Calculations on ordered Sn0.125Si0.875C (P3m1) with HSE06@PBE yield a computed minimum direct band gap of 3.508 eV. Calculations on rock-salt lithium iodide with HSE06@PBE yield a computed minimum direct band gap of 5.239 eV. Experimentally, it has a band gap of 6.1 eV (NaCl structure). Calculations on 2H-aluminum nitride (+2.25% shear deformation between [1-100] and [0001]) with HSE06@PBE yield a computed minimum direct band gap of 5.513 eV. Measurements on unstrained AlN (hexagonal, P63mc) find a band gap of 6.28 eV (0 K). With PBEsol, we obtain for PtCa4O6 (R-3c) a computed minimum direct band gap of 2.408 eV.